Simulation summary

[DFT-r2SCAN] CaCu4Ag (space group F-43m): average volume of calcium atoms by Bader partitioning = 12.1 Å3, average volume of copper atoms by Bader partitioning = 14.4 Å3, average volume of silver atoms by Bader partitioning = 19.9 Å3
[DFT-r2SCAN] yttrium pentaphosphate (space group #15): average volume of yttrium atoms by Bader partitioning = 11.9 Å3, average volume of phosphorus atoms by Bader partitioning = 2.9 Å3, average volume of oxygen atoms by Bader partitioning = 16.3 Å3
[DFT-r2SCAN] CuNbO3 (space group R-3c): average volume of copper atoms by Bader partitioning = 11.3 Å3, average volume of niobium atoms by Bader partitioning = 9.1 Å3, average volume of oxygen atoms by Bader partitioning = 11.6 Å3
[DFT-r2SCAN] Zn3AuCa4 (space group #25): average volume of calcium atoms by Bader partitioning = 16.5 Å3, average volume of gold atoms by Bader partitioning = 39.2 Å3, average volume of zinc atoms by Bader partitioning = 34.1 Å3
[DFT-r2SCAN] Al5Ga7 (space group #12): average volume of gallium atoms by Bader partitioning = 18.5 Å3, average volume of aluminum atoms by Bader partitioning = 14.6 Å3
[DFT-r2SCAN] Sc3As2Se (space group #71): average volume of scandium atoms by Bader partitioning = 11.2 Å3, average volume of arsenic atoms by Bader partitioning = 30.1 Å3, average volume of selenium atoms by Bader partitioning = 29.2 Å3
[DFT-r2SCAN] Ru2VSc (space group #123): average volume of scandium atoms by Bader partitioning = 9.1 Å3, average volume of vanadium atoms by Bader partitioning = 10.4 Å3, average volume of ruthenium atoms by Bader partitioning = 19.6 Å3
[DFT-r2SCAN] PdHfSi (space group #11): average volume of hafnium atoms by Bader partitioning = 13.6 Å3, average volume of palladium atoms by Bader partitioning = 18.1 Å3, average volume of silicon atoms by Bader partitioning = 16.4 Å3
[DFT-r2SCAN] TaMnCo4 (space group F-43m): average volume of tantalum atoms by Bader partitioning = 14.2 Å3, average volume of manganese atoms by Bader partitioning = 11.7 Å3, average volume of cobalt atoms by Bader partitioning = 12.0 Å3
[DFT-r2SCAN] Pt4Pd3Nb (space group #139): average volume of niobium atoms by Bader partitioning = 11.5 Å3, average volume of palladium atoms by Bader partitioning = 14.5 Å3, average volume of platinum atoms by Bader partitioning = 16.9 Å3
[DFT-r2SCAN] AlBiO3 (space group #140): average volume of bismuth atoms by Bader partitioning = 15.7 Å3, average volume of aluminum atoms by Bader partitioning = 3.1 Å3, average volume of oxygen atoms by Bader partitioning = 11.6 Å3
[DFT-r2SCAN] Ga3Ni4Hf (space group #123): average volume of hafnium atoms by Bader partitioning = 12.5 Å3, average volume of nickel atoms by Bader partitioning = 13.0 Å3, average volume of gallium atoms by Bader partitioning = 12.8 Å3
[DFT-r2SCAN] Al3Cu2Sr4 (space group #12): average volume of strontium atoms by Bader partitioning = 27.8 Å3, average volume of copper atoms by Bader partitioning = 28.1 Å3, average volume of aluminum atoms by Bader partitioning = 29.0 Å3
[DFT-r2SCAN] Ir4La5Ca (space group #12): average volume of calcium atoms by Bader partitioning = 14.7 Å3, average volume of lanthanum atoms by Bader partitioning = 23.6 Å3, average volume of iridium atoms by Bader partitioning = 33.6 Å3
[DFT-r2SCAN] Zn3PdLa2 (space group #25): average volume of lanthanum atoms by Bader partitioning = 23.4 Å3, average volume of palladium atoms by Bader partitioning = 25.2 Å3, average volume of zinc atoms by Bader partitioning = 21.5 Å3
[DFT-r2SCAN] delta-dinickel silicide: average volume of nickel atoms by Bader partitioning = 10.8 Å3, average volume of silicon atoms by Bader partitioning = 10.3 Å3
[DFT-r2SCAN] EuCu (space group Pnma): average volume of europium atoms by Bader partitioning = 24.2 Å3, average volume of copper atoms by Bader partitioning = 25.4 Å3
[DFT-r2SCAN] Fe5Ti6Ge (space group #71): average volume of titanium atoms by Bader partitioning = 10.4 Å3, average volume of iron atoms by Bader partitioning = 17.0 Å3, average volume of germanium atoms by Bader partitioning = 20.1 Å3
[r2SCAN+U] BaFe2(P2O7)2 (space group C2/c): average volume of barium atoms by Bader partitioning = 24.3 Å3, average volume of iron atoms by Bader partitioning = 7.6 Å3, average volume of phosphorus atoms by Bader partitioning = 2.8 Å3, average volume of oxygen atoms by Bader partitioning = 15.2 Å3
[DFT-r2SCAN] GaAu3Mg4 (space group #123): average volume of magnesium atoms by Bader partitioning = 5.9 Å3, average volume of gold atoms by Bader partitioning = 30.0 Å3, average volume of gallium atoms by Bader partitioning = 28.7 Å3
[DFT-r2SCAN] Ru3Y4Li (space group #123): average volume of lithium atoms by Bader partitioning = 3.7 Å3, average volume of yttrium atoms by Bader partitioning = 16.6 Å3, average volume of ruthenium atoms by Bader partitioning = 30.8 Å3
[DFT-r2SCAN] Na4ScU3N8 (space group R-3m): average volume of sodium atoms by Bader partitioning = 8.9 Å3, average volume of scandium atoms by Bader partitioning = 9.7 Å3, average volume of uranium atoms by Bader partitioning = 15.9 Å3, average volume of nitrogen atoms by Bader partitioning = 16.9 Å3
[r2SCAN+rVV10] C18H8N4Se2Te2 (space group #2): average volume of carbon atoms by Bader partitioning = 10.3 Å3, average volume of hydrogen atoms by Bader partitioning = 5.9 Å3, average volume of nitrogen atoms by Bader partitioning = 21.5 Å3, average volume of tellurium atoms by Bader partitioning = 32.8 Å3, average volume of selenium atoms by Bader partitioning = 28.8 Å3
[r2SCAN+U] CsCuAlF6 (space group Pnma): average volume of cesium atoms by Bader partitioning = 34.2 Å3, average volume of copper atoms by Bader partitioning = 8.8 Å3, average volume of aluminum atoms by Bader partitioning = 3.0 Å3, average volume of fluorine atoms by Bader partitioning = 13.5 Å3
[DFT-r2SCAN] GaSm3O6 (space group #36): average volume of samarium atoms by Bader partitioning = 15.4 Å3, average volume of gallium atoms by Bader partitioning = 9.4 Å3, average volume of oxygen atoms by Bader partitioning = 14.5 Å3
[DFT-r2SCAN] CoV7 (space group #139): average volume of vanadium atoms by Bader partitioning = 12.3 Å3, average volume of cobalt atoms by Bader partitioning = 15.8 Å3
[DFT-r2SCAN] CuBa2LiH6 (space group #225): average volume of lithium atoms by Bader partitioning = 3.6 Å3, average volume of barium atoms by Bader partitioning = 24.9 Å3, average volume of copper atoms by Bader partitioning = 12.8 Å3, average volume of hydrogen atoms by Bader partitioning = 9.7 Å3
[r2SCAN+U+rVV10] CoCs3I5 (space group #62): average volume of cesium atoms by Bader partitioning = 40.4 Å3, average volume of cobalt atoms by Bader partitioning = 14.9 Å3, average volume of iodine atoms by Bader partitioning = 54.8 Å3
[DFT-r2SCAN] Na6Po2O (space group P-3m1): average volume of sodium atoms by Bader partitioning = 10.8 Å3, average volume of polonium atoms by Bader partitioning = 66.0 Å3, average volume of oxygen atoms by Bader partitioning = 25.3 Å3
[DFT-r2SCAN] GaPd4Si (space group #62): average volume of palladium atoms by Bader partitioning = 16.3 Å3, average volume of gallium atoms by Bader partitioning = 12.2 Å3, average volume of silicon atoms by Bader partitioning = 9.9 Å3
[DFT-r2SCAN] Cr4Cu3Te8 (space group #44): average volume of copper atoms by Bader partitioning = 15.9 Å3, average volume of chromium atoms by Bader partitioning = 12.3 Å3, average volume of tellurium atoms by Bader partitioning = 33.5 Å3
[r2SCAN+U] GaMnBiO5 (space group #55): average volume of bismuth atoms by Bader partitioning = 16.2 Å3, average volume of manganese atoms by Bader partitioning = 6.7 Å3, average volume of gallium atoms by Bader partitioning = 8.2 Å3, average volume of oxygen atoms by Bader partitioning = 12.2 Å3